Calculated properties

hexagonal GeSi2 [P6222] / DFT (LDA) / theoretical bandgap energy: 0.00 eV
rhombohedral H2TaNbO6 [R3] / hybrid DFT (HSE06) / theoretical bandgap energy: 3.87 eV
rhombohedral Zr4Ir2Co [R-3m], at 4 GPa / optPBE-vdW / theoretical bandgap energy: 0.00 eV
t-ZrO2, +1.5% shear strain between [100] and [001] / DSH / theoretical bandgap energy: 6.57 eV; vs observed: unstrained ZrO2 (tetragonal, P42/nmc): band gap = 5.8 eV
tetragonal IrRhGe4 [P4/mmm], on the lattice of IrRhSn4 / rMGGAC / theoretical bandgap energy: 0.00 eV
trigonal Lu9Al3O2 [P-3m1], on the lattice of Sc9Al3O2 / hybrid DFT (HSE06) / theoretical bandgap energy: 0.00 eV
orthorhombic WMn2B4 [Immm], +1.5% biaxial strain in the (010) plane / MS-PBEl / theoretical bandgap energy: 0.00 eV
orthorhombic Ba2SnSeS6 [Pmn21] / hybrid DFT (HSE06) / theoretical bandgap energy: 1.59 eV
monoclinic Mg8TiSi3O16 [Pm] / evGW0@r2SCAN / theoretical bandgap energy: 8.35 eV
monoclinic In4S3Se2Te [Cm] / HSE06+D3(BJ) / theoretical bandgap energy: 0.00 eV
orthorhombic B5Al3PSb7 [Pmm2], -2.4% uniaxial strain along [100], other dimensions held / hybrid DFT (HSE06) / theoretical bandgap energy: 0.00 eV
tetragonal CaZnBiSb [I4/mmm] / hybrid DFT (HSE06) / theoretical bandgap energy: 0.00 eV
monoclinic Hg5S3Se2 [Cm], on the lattice of Cd5S3Se2 / rSCAN / theoretical bandgap energy: 0.00 eV
RuIn3 [P42/mnm], +1% uniaxial strain along [100], other dimensions held / DFT (r2SCAN) / theoretical bandgap energy: 0.39 eV
cubic SnFe3 [Pm-3m] / DFT (LDA) / theoretical bandgap energy: 0.00 eV
orthorhombic CdH2F4 [Fddd] / DFT (PBEsol) / theoretical bandgap energy: 4.66 eV
Bi [Pnma] / DFT (r2SCAN) (remark: doubtful) / theoretical bandgap energy: 0.00 eV; vs observed: Bi (phase not stated): band gap = 0.8 eV (monolayer, planar honeycomb bonded to SiC(0001), topologically nontrivial gap)
USbAsO6, sheet, +2% biaxial strain in its plane / hybrid DFT (HSE06) / theoretical bandgap energy: 3.72 eV
tetragonal WIn2OF5 [I4mm] / SOGGA11 / theoretical bandgap energy: 0.00 eV
Sr2Ni2GeSi [P4mm] / hybrid DFT (HSE06) / theoretical bandgap energy: 0.00 eV
SrMgBi4O8 [Cm] / HSE06+D3 / theoretical bandgap energy: 3.00 eV
monoclinic Sc3S4 [C2/m], -2.25% biaxial strain in the (010) plane / DFT (r2SCAN) / theoretical bandgap energy: 0.00 eV
monoclinic Cd3Mg3TeS3Se2 [Cm] / hybrid DFT (HSE06) / theoretical bandgap energy: 2.12 eV
orthorhombic PtZn7Ni [Fmm2] / hybrid DFT (HSE06) / theoretical bandgap energy: 0.00 eV